Simulation summary

Task: estimate the rev-vdW-DF2 result for the (CH<sub>3</sub>)<sub>3</sub>CN adlayer on the Si-terminated Mo<sub>3</sub>Si(110) surface (2.03 nm² surface supercell) (remark: not checked against measurements).
Answer: mean formation energy per adsorbate (0.5 per nm², against CH4(g), NH3(g) and H2(g)) 1.79 eV, mean formation energy per adsorbate (1.0 per nm², against CH4(g), NH3(g) and H2(g)) 1.78 eV, mean formation energy per adsorbate (1.5 per nm², against CH4(g), NH3(g) and H2(g)) 1.77 eV, mean formation energy per adsorbate (2.0 per nm², against CH4(g), NH3(g) and H2(g)) 1.79 eV, mean formation energy per adsorbate (2.5 per nm², against CH4(g), NH3(g) and H2(g)) 1.90 eV and mean formation energy per adsorbate (3.0 per nm², against CH4(g), NH3(g) and H2(g)) 1.99 eV